Calculated properties

r²SCAN+rVV10 gives a free-standing (110) film of 8 cation layers cut from monoclinic (P21/c) ZrO2 (with 3 × (O replaced by NH) on each face per 39 Å² cell) (remark: not checked against measurements) a mean bond length of N bound to 4 cations (inside the film) of 2.14 Å and a mean Bader charge of N bound to 4 cations (inside the film) of -1.66 e.

r²SCAN+rVV10 predicts that a free-standing (101) film of 8 cation layers cut from polar orthorhombic (Pca21) HfO2 (polar axis c, with 1 × (O replaced by N on the positive face and H⁺ added on the negative face) per 36 Å² cell) (remark: not checked against measurements) has a mean bond length of N bound to 4 cations (inside the film) of 2.14 Å and a mean Bader charge of N bound to 4 cations (inside the film) of -1.65 e.

r²SCAN+rVV10 predicts that a free-standing (0001) film of 6 cation layers cut from layered hexagonal (P63/mmc) GaN (bare slab, Miller indices for a 3.3 × 3.3 × 4.7 Å cell) (remark: not checked against measurements) has a mean bond length of N bound to 4 cations (at the surface) of 2.01 Å and a mean Bader charge of N bound to 4 cations (at the surface) of -1.61 e.

r²SCAN+rVV10 gives an unsupported (100) nanosheet comprising 6 cationic layers of orthorhombic Pca21-Hf0.5Zr0.5O2 (polar axis c, Hf and Zr in alternate planes, with 1 × (3 O replaced by 2 N) on each face per 26 Å² cell) (remark: not checked against measurements) a mean bond length of N bound to 4 cations (at the polarization's positive face) of 2.14 Å, a mean Bader charge of N bound to 4 cations (at the polarization's positive face) of -1.68 e, a mean bond length of O bound to 2 cations (at the polarization's positive face) of 2.02 Å, a mean Bader charge of O bound to 2 cations (at the polarization's positive face) of -1.30 e, a mean bond length of O bound to 4 cations (at the polarization's positive face) of 2.22 Å and a mean Bader charge of O bound to 4 cations (at the polarization's positive face) of -1.38 e.